First-principles data

Q: What does HSE06 on r2SCAN+rVV10 geometries give for polar orthorhombic (Pca21) ZrO2 with Te on 12.5% of the cation sites (stress-free, one quasi-random Zr28Te4O64 cell, uniform polarization reversal with the polar and spacer layers swapping roles)?
A: The theoretical bandgap energy (at the transition state) is 4.03 eV.

Task: estimate the PBEsol on HSE06 geometries result for arsenic at the oxygen position (As_O) in β-Ga2O3 (charge 0, spin 1/2, on the O site with 3 Ga at a mean 1.91 Å, about Cs symmetry, nucleus: Ga with 3 O at 1.83 to 1.84 Å and 1 As at 2.26 Å, 2.26 Å from the atom with the most spin) (remark: this charge is never the stable one; the isotropic part lacks core polarization).
Answer: ⁶⁹Ga isotropic hyperfine coupling -48.1 MHz and dipolar hyperfine coupling T(⁶⁹Ga) (A∥ = A_iso + 2T) 3.29 MHz

Task: estimate the r2SCAN+rVV10 result for a bilayer of α-In2Se3-type In2S3 (fourfold side up) on α-In2Se3-type In2S3 (fourfold side down) sliding from AbBcA BcAaB to AbBcA CaBbC stacking (stacking sequence read from the bottom up, capital letters denote anions) (remark: not checked against measurements).
Answer: lattice constant set equal to that of the freestanding monolayer 3.868 Å, magnitude of the electrostatic potential step across a lone α-In2Se3-type In2S3 layer on this lattice 1.64 V, interlayer binding energy (in AbBcA CaBbC stacking) 16.18 meV/Å² and peak interlayer shear stress (out of AbBcA CaBbC stacking) 382 MPa

Task: estimate the DFT (r2SCAN) result for an O atom (bonded to 4 In; 3.01 Å from the defect) at interstitial H (charge +1; as a hydroxyl; nearest metals In at 2.6 Å, In at 2.6 Å, In at 2.7 Å, In at 3.1 Å and In at 3.3 Å) in In2O3 in the amorphous state (remark: not checked against measurements; a learned potential made the glass; without the cell's charged background, about 0.2 eV higher per unit of positive charge; with the core hole its sign may differ).
Answer: initial-state oxygen 1s core-electron binding energy minus its mean value in the film without defects -0.10 eV and O 1s binding energy shift in the initial-state approximation, relative to the same atom without the defect -0.06 eV

Q: What does rev-vdW-DF2//r2SCAN+rVV10 give for the reaction O-H* + Hf(NMe2)4 → O-Hf(NMe2)3* + HNMe2 (first ligand exchange) on hydroxylated m-HfO2(-111), OH_t = 2.3 nm⁻² and OH_br = 2.3 nm⁻² (t = terminal, br = bridging) (slab model with a 1.31 nm² lateral cell) (remark: r2SCAN+rVV10 missed its lab check on barriers)?
A: The transition-state energy relative to the adsorbed state is 0.03 eV, the apparent activation energy (TS relative to the separated reactants) is -2.37 eV and the barrier for the back reaction of the adsorbed products is 0.34 eV.

Task: estimate the B2GP-PLYP-D3(BJ)//ωB97X-D3(BJ) result for the gas-phase dissociative electron attachment e⁻ + GeMe2(OMe) → GeMe(OMe) + CH3⁻ (remark: not checked against measurements).
Answer: thermodynamic threshold energy at 0 K 1.55 eV

Q: What does r2SCAN+rVV10 on rev-vdW-DF2 geometries give for an ordered monolayer of the thiol C12H26S (R-SH → RS* + ½ H2, R = dodecyl) on bare Pt(111) (3.75 molecules per nm², 1 per cell) (remark: this kind of calculation missed its lab check; such changes were mostly too negative)?
A: The coating-induced work function change is -2.09 eV.

Task: estimate the r2SCAN ΔSCF result for silver at the zinc position (Ag_Zn) in ZnO (zinc oxide) (charge -1, atom: O with 3 Zn at 1.91 to 1.92 Å and 1 Ag at 2.30 Å, 2.3 Å from the defect) (remark: such values missed their lab check).
Answer: ΔE_B(O 1s) relative to the perfect crystal -1.06 eV, initial-state O 1s binding-energy shift with respect to the pristine crystal -0.97 eV and final-state contribution to the O 1s core-level shift relative to the perfect crystal -0.09 eV

Task: estimate the PBE0-D3(BJ)//ωB97X-D3(BJ) result for the gas-phase dissociative ionization e⁻ + CH2NH2 → NH2 + CH2⁺ + 2 e⁻ (parent molecule: aminomethyl radical) (remark: not checked against measurements).
Answer: thermodynamic threshold energy at 0 K 14.85 eV

Q: What does HSE06//r2SCAN+rVV10 give for the removal of one surface atom as SiF(g) on Si(111), with one H on each top Si atom, after adsorbing 0.9 HF per nm² (1.15 nm² cell) (remark: not checked against measurements; a rebuilt layer, which a real surface needn't reach; an upper bound)?
A: The minimum removal energy over the sites sampled, any ligands coming from the surface is 6.28 eV.

Task: estimate the ωB97M-V//ωB97X-D3(BJ) result for the gas-phase dissociative electron attachment e⁻ + InMe(OSiMe3) → InMe + OSiMe3⁻ (remark: not checked against measurements).
Answer: thermodynamic threshold energy at 0 K -0.25 eV

Task: estimate the B2GP-PLYP-D3(BJ)//ωB97X-D3(BJ) result for gaseous TaS⁺ (triplet, cation of: tantalum monosulfide) (remark: the singlet is spin-contaminated, so the true gap is probably about twice this; a ground state's spin is unsure).
Answer: singlet–triplet splitting ΔE_ST (singlet minus triplet, no ZPE) 0.06 eV

Q: What does rev-vdW-DF2 give for the reaction Ru(EtCp)(dmpd)* → Ru(dmpd)* + (EtCp)* on Ru(0001) precovered with 5.0 H per nm² (1.59 nm² cell, dmpd: 2,4-dimethylpentadienyl) (remark: this method missed its lab check on clean surfaces' barriers; the search may have missed a lower arrangement of the layer; DFT didn't follow the whole path; the saddle is mainly another motion than the bond's breaking)?
A: The activation energy from the adsorbed reactant is 1.07 eV.

Task: estimate the r2SCAN+rVV10 on rescaled PBEsol geometries result for the (132) facet of NiSi2 (nickel silicide) (unreconstructed fluorite lattice, miscut from (111), terraces capped by a whole Si-Ni-Si triple layer, third most favourable edge in PBEsol with chemical potentials halfway between their limits, 4-coordinate Ni as the most undercoordinated atom, 1 Si atom missing per repeat compared with the bulk and terraces) (remark: not checked against measurements).
Answer: surface energy per unit area (chemical potentials midway between the pure elements' limits) 1.66 J m⁻²

Q: What does DFT (r2SCAN) give for an O atom (bonded to 3 In and 1 Ga; 3.34 Å from the defect) at an O vacancy holding two H (charge 0; as one H on metal and a hydroxyl; the missing O was bonded to 3 In; nearest metals In at 2.0 Å, In at 2.1 Å, In at 2.3 Å, Zn at 3.0 Å and Zn at 3.2 Å) in InGaZnO4 in the amorphous state (remark: not checked against measurements; a learned potential made the glass; it may ionize in a larger cell; includes a lasting rearrangement of the glass; with the core hole its sign may differ)?
A: The initial-state oxygen 1s core-electron binding energy minus its mean value in the film without defects is 0.79 eV and the O 1s binding energy shift in the initial-state approximation, relative to the same atom without the defect is 0.11 eV.

Task: estimate the PBE0-D3(BJ)//ωB97X-D3(BJ) result for the gas-phase dissociative electron attachment e⁻ + CF3CH2CH3 → CF3CH2CH2 + H⁻ (parent molecule: 1,1,1-trifluoropropane) (remark: not checked against measurements).
Answer: thermodynamic threshold energy at 0 K 3.62 eV